Ag diffusion along the coincidence interface of Rh(111) with Ti-terminated TiN(111), matched at 16:13 surface cells, rotated by 13.9°, TiN strained by -0.4% and -0.4% by r²SCAN (remark: this method missed its lab check; an idealized interface; metastable, as the host can rebuild around the defect) -> migration energy of the substitutional silver–rhodium vacancy complex along [-101] 1.82 eV, migration energy of the substitutional silver–rhodium vacancy complex along [1-21] 1.82 eV